Simulation summary

RhPd12Ag3 [P4/mmm], neutral Pd vacancy (site 3 of 5), 32-atom cell, from the pure elements | MACE-MPA-0 (machine-learned potential) | formation energy: 1.11 eV
NbWO<sub>4</sub> [I4<sub>1</sub>md], neutral Nb vacancy defect (VNb), 36-atom supercell, elemental reference states | PBEsol | formation energy: 3.37 eV
MoCu2Al6 [P-3m1], neutral Mo-on-Al antisite (4-fold site), 36-atom cell, from the pure elements | r2SCAN (remark: doubtful: the cell's symmetry or starting geometry may have kept it from a lower structure) | formation energy: 2.22 eV
Ru<sub>2</sub>Rh<sub>9</sub>Pt [P4/mmm], neutral Rh vacancy defect (VRh) (site 3 of 4), 48-atom supercell, elemental reference states | r2SCAN | formation energy: 2.12 eV
Mg<sub>5</sub>Zn [P4/mmm], neutral H in an interstitial position (H<sub>i</sub>), supercell size: 54 atoms, chemical potential limit: Zn-rich | MACE-MPA-0 (machine-learned potential) | formation energy: -0.02 eV
ZrW2O8 [Pmn21], neutral W-on-Zr antisite, 44-atom cell, from the pure elements | PBEsol | formation energy: 5.61 eV
PbCd<sub>3</sub>Se<sub>3</sub>Te [Pmm2], neutral Pb-on-Cd antisite (PbCd) (next to 2 Se and 2 Te), 32-atom supercell, elemental reference states | HSE06 | formation energy: 1.06 eV
LaZrN<sub>2</sub> [R-3m], neutral N vacancy defect (VN), 28-atom supercell, elemental reference states | PBEsol | formation energy: 3.44 eV
V<sub>2</sub>Al<sub>3</sub> [C2/m], neutral vanadium vacancy defect (Va<sub>V</sub>), supercell size: 30 atoms, chemical potential limit: V-rich | HSE06 (remark: doubtful: it includes the strain energy of another functional's geometry) | formation energy: 2.47 eV
CaLaAuCu [F-43m], neutral Au-on-La antisite, 32-atom cell, from the pure elements | r2SCAN+SOC (remark: doubtful: it includes the strain energy of another functional's geometry) | formation energy: 1.68 eV
YSc<sub>2</sub>In<sub>3</sub>N<sub>6</sub> [P4mm], neutral In-on-Y antisite (InY), 48-atom supercell, elemental reference states | r2SCAN+D3(BJ)-ATM | formation energy: 3.88 eV
Pd<sub>6</sub>AgSb [P4/mmm], neutral O in an interstitial position (O<sub>i</sub>), 32-atom supercell, elemental reference states | BEEF-vdW (remark: doubtful: it includes the strain energy of another functional's geometry) | formation energy: 1.26 eV
Ga<sub>4</sub>Al<sub>3</sub>AsSb<sub>6</sub> [P1], neutral As-on-Al antisite (AsAl) (site 1 of 3), 42-atom supercell, elemental reference states | r2SCAN | formation energy: 1.73 eV
Ti2IrCo2PtAl2 [P-4m2], neutral Ir vacancy, 32-atom cell, from the pure elements | MS-B86bl (remark: doubtful: it includes the strain energy of another functional's geometry) | formation energy: 2.79 eV
KAgSiF<sub>6</sub> [P312], neutral O in an interstitial position (O<sub>i</sub>), 27-atom supercell, elemental reference states | rSCAN (remark: doubtful: it includes the strain energy of another functional's geometry) | formation energy: 1.71 eV
Ti4NiAgAl6 [Imm2], neutral Al vacancy (site 3 of 6), 24-atom cell, from the pure elements | SevenNet-0 (machine-learned potential) (remark: doubtful: it relaxed to a cell whose proportions differ from the given one's by over 8%) | formation energy: 1.64 eV